First-principles data

gaseous Sn(SiH3)4 | PBE0-D3(BJ) | dipole moment: 0.01 D | HOMO energy: -7.61 eV | computed HOMO-LUMO gap: 7.06 eV | zero-point energy: 257.7 kJ/mol | standard entropy at 298 K: 470 J/(mol K) | harmonic wavenumber of the strongest infrared band: 837 cm-1
Ru(0001) with a quarter monolayer of atomic oxygen adsorbed at hcp hollows in a (2×2) arrangement, surface Ru atom (bonded to H, O and 9 Ru; 1.1 Å below the adsorbate-free surface's top heavy atom) beside the adsorbed product of the step RuCp2 → C10H9Ru* + H* (RuCp2 dissociates at a C-H bond of a ring), coverage = 0.99/nm2 | RPBE ΔSCF on r²SCAN+rVV10 geometries (remark: its lab check passed, but had no case like this; the product may have lower forms) | core-level Ru 3d5/2 binding energy (from the Fermi level, calibrated to one measured line): 279.97 eV | core-level Ru 3d5/2 binding-energy shift (relative to the substrate's own line): -0.02 eV
model 3 of the SiO₂/Si(001) interface, Si atom (bonded to 1 O at 1.66 Å and 3 Si at 2.29 to 2.61 Å; 1.4 Å from the defect's centre; 0.9 Å into the Si from the interface) at an O vacancy (charge 0; 0.4 Å into the Si from the interface) in a stack | PBEsol ΔSCF on HSE06 geometries (remark: atoms' shifts narrowly missed their lab check; one small model of the interface; the frozen core made Si's shifts 12% too large in test molecules) | core-level Si 2p binding-energy shift (relative to the same atom without the defect): -0.52 eV | initial-state part of the Si 2p shift (relative to the same atom without the defect): -0.03 eV | final-state (screening) part of the Si 2p shift (relative to the same atom without the defect): -0.49 eV
zinc at the Σ5 (210)[001] symmetric tilt grain boundary in fcc rhodium, area per solute atom of 0.81 nm² | r2SCAN (remark: not checked against measurements; the host has moments that may be an artifact) | free-surface segregation energy from a substitutional site in bulk Rh (negative if bound) (solute at its most stable site on either fracture surface): -0.92 eV
Nb_W point defect in suspended monolayer WSi₂N₄ | rev-vdW-DF2 (remark: a carrier spreads over the cell; not checked against measurements) | formation energy when neutral (from bcc Nb and bcc W): -0.31 eV
ZB gallium arsenide, O_As-Si_As complex, charge state 0 | r2SCAN | Bader charge of Ga (one atom 1.9 Å from the defect's centre): 0.41 e | Bader charge of Ga (mean over 2 atoms 2.8 Å from the defect's centre): 0.90 e | Bader charge of Ga (mean over 2 atoms 3.2 Å from the defect's centre): 0.51 e | Bader charge of Ga (one atom 3.9 Å from the defect's centre): 0.91 e | Bader charge of As (mean over 2 atoms 4.3 Å from the defect's centre): -0.67 e | Bader charge of Ga (one atom 4.4 Å from the defect's centre): 0.50 e
2,2,6,6-tetramethyl-3,5-heptanedione (enol) adsorbed on amorphous HfO2 with 6.7 OH per nm², coverage 0.42 per nm², intact | r²SCAN+rVV10 (remark: one small patch, and a learned potential made the glass) | deformation energy of the surface: 0.85 eV | deformation energy of the adsorbate: 1.22 eV | interaction energy of the deformed adsorbate and surface: -3.75 eV | nonlocal dispersion term of the adsorption energy: -0.82 eV
HfSiO₄ glass, reaction Hf-O + NH3 → Hf-NH2 + H-O of one molecule with one Hf-O bond, single typical site: bond length 2.16 Å, Hf under attack with 7 O neighbors, departing O with 3 Hf neighbors and angles to the bond of 90° and 147° | PBE0-D3(BJ) on r²SCAN+rVV10 geometries (remark: barely checked against measurements; a learned potential made the glass; other bonds change too; probably about 0.2 eV too low, to judge by coupled cluster on molecules; the search is unsure in glasses with a metal; includes the molecule's move from another atom, where it may react more easily; the attacked bond doesn't fully break) | activation barrier (from the molecule's lowest state beside the bond): 2.04 eV
HfN (hafnium nitride) in Fm3̄m, vacancy-mediated migration of Mn, substitutional on the N site, paired with V_N | PBEsol on r²SCAN geometries (remark: the same calculation in r2SCAN missed its lab check) | activation energy of diffusion at a fixed vacancy concentration: 2.32 eV
thermal ALD of Mo on Mo(110) from MoF6, then B2H6, doses: 10 Pa for 2 s then 100 Pa for 10 s, with 5 s purges | a mean-field microkinetic model on rev-vdW-DF2 (worse than guessing on published processes) (remark: this model missed its lab check; rests on which adsorbates are assumed to crowd each other; the precursor may go on decomposing, so the real window may end far lower; the film may be impure; by-products leave only because the model's crowding weakens their binding) | lowest temperature of the ALD window (scanned from 50 to 400 °C): 250 °C | highest temperature of the ALD window (scanned from 50 to 400 °C): 400 °C
alpha-quartz silica in P3₂21, vanadium on the Si site, charge -1, spin 1, about C2 symmetry, nucleus: O with 1 Si at 1.58 Å and 1 V at 1.86 Å, 1.86 Å from the atom with the most spin, mean of 4 alike | r²SCAN on HSE06 geometries (remark: in a test radical the isotropic part was over 25% off the all-electron value) | isotropic ¹⁷O hyperfine coupling a: 1.31 MHz | axial ¹⁷O hyperfine coupling b (A∥ = a + 2b): 1.35 MHz
gaseous RuBr(CO)4, name: bromotetracarbonylruthenium | ωB97X-D3(BJ) | lowest Hirshfeld spin population on one carbonyl ligand: 0.06 | highest Hirshfeld spin population on one carbonyl ligand: 0.08
gaseous WF5(OtBu), name: (tert-butoxo)pentafluorotungsten | binary-encounter-Bethe (BEB) theory on Hartree-Fock orbitals with an ωB97M-V threshold (remark: not checked against measurements; Hartree-Fock's electronic state may differ from DFT's) | peak total electron-impact ionization cross section: 18.2 Å² | electron energy at the peak of the ionization cross section: 102 eV
clean Si0.75Ge0.25(001)-2×1, band of the antisymmetric Ge-H stretch of GeH3 bonded to Si (one mode per cell) at the reacting site after the step GeH4(g) → GeH3* + H* (at the two atoms of one dimer (bare Si and bare Si)), cell area 2.4 nm² | PBEsol (remark: the product may have lower forms) | mean length of the stretching bonds: 1.536 Å
an extra Ga atom in organosilicate glass (SiCOH) with one methyl group to three Si, charge +2, Fermi level at mid-gap, mean over cells' lowest sites | r²SCAN+rVV10 on r²SCAN geometries (remark: not checked against measurements; the glass is a bond-switching model) | solution energy (against bulk Ga): 4.44 eV | solution energy (against a free Ga atom): 1.41 eV
nitrogen substituting for oxygen in amorphous indium gallium zinc oxide (In:Ga:Zn = 2:1:2) | HSE06 (remark: a learned potential made the glass; not checked against measurements, and a related check on crystals missed; a single hole may be bound too weakly) | standard deviation over sites of the effective correlation energy U: 0.51 eV